Computed values

Compound  Space group  Functional  Ordinary-ray index of refraction at a wavelength of 589 nm  RI at 589 nm (along c)
BaSr2V2O8  R-3m, No. 166  r2SCAN shifted to the HSE06 gap  1.99  2.02